Calculated properties

Al on Zn's site with added H near the interface of amorphous Al2O3 on ZnO(11-20), z = 2.3 Å into ZnO, with z = 0 at interface 1 | r2SCAN (remark: one site in one model; shallow levels aren't counted) | stable charge across the gap of ZnO: 2 e